Q: What does DFT (r2SCAN) give for NiRhCuZn (F-43m)?
A: The magnetization M is 0.15 μ_B/atom.